crystal	symmetry	theory	real part of the dielectric function at 633 nm	imaginary part of the relative permittivity at 633 nm
ScZrPd<sub>2</sub>	Cmcm, no. 63	DFT-r2SCAN	-5.9	13
CoRhTe<sub>4</sub>	P2/m, no. 10	r²SCAN+rVV10	3.1	20
NiRh<sub>4</sub>Ga<sub>3</sub>	Pmmm, no. 47	DFT-r2SCAN	1.3	25
Mg<sub>2</sub>In<sub>6</sub>Bi	C2/m, no. 12	DFT-r2SCAN	-38	21
LaPt<sub>2</sub>CuGa	I-4m2, no. 119	DFT-r2SCAN	-0.75	15
Mg<sub>3</sub>Ni<sub>7</sub>B<sub>2</sub>	R-3m, no. 166	DFT-r2SCAN	-9.6	17
Sc<sub>2</sub>ZrNi<sub>3</sub>Al<sub>3</sub>	Amm2, no. 38	DFT-r2SCAN	4.4	27
Ca<sub>3</sub>PtSn<sub>5</sub>	P-62m, no. 189	DFT-r2SCAN	-5.0	23
ScZn<sub>2</sub>Si<sub>2</sub>	C2/m, no. 12	DFT-r2SCAN	2.7	19
Ba<sub>2</sub>IrCuGa<sub>6</sub>	R-3m, no. 166	DFT-r2SCAN	4.2	21
LaIrSi<sub>3</sub>	I4mm, no. 107	DFT-r2SCAN	-1.5	21
Y2RuAuC	P4/mmm	DFT-r2SCAN	-1.2	14